{"formula": "LaTa3W2MoS12", "sg": "P2_1/m", "case": "gap: HSE06, wavelength: 343, thickness: 500", "xc": "r²SCAN with spin-orbit coupling, by independent particles and with the shift to HSE06's gap, at long wavelengths", "static refractive index (independent-particle approximation with spin-orbit coupling)": 3.16, "long-wavelength birefringence in the independent-particle approximation with spin-orbit coupling": 0.622}
{"formula": "ordered Ac2Te0.5Se0.5S2", "sg": "P2/m", "case": "gap: HSE06, wavelength: 589, thickness: 500", "xc": "r²SCAN with spin-orbit coupling, by independent particles and with the shift to HSE06's gap, at long wavelengths", "static refractive index (independent-particle approximation with spin-orbit coupling)": 2.40, "long-wavelength birefringence in the independent-particle approximation with spin-orbit coupling": 0.031}
{"formula": "ordered K0.75Na0.25CuSe", "sg": "P-3m1", "case": "gap: HSE06, wavelength: 589, thickness: 500", "xc": "r²SCAN with spin-orbit coupling, by independent particles and with the shift to HSE06's gap, at long wavelengths", "static refractive index (independent-particle approximation with spin-orbit coupling)": 2.44, "long-wavelength birefringence in the independent-particle approximation with spin-orbit coupling": 0.560}